{"formula": "BaCaO20", "sg": "I4/mmm", "xc": "vdW-DF-cx", "remark": "doubtful: it includes the strain energy of another functional's geometry", "mixing energy relative to BaO10 and CaO10 in the P4/mmm structure [meV atom⁻¹]": -9.092}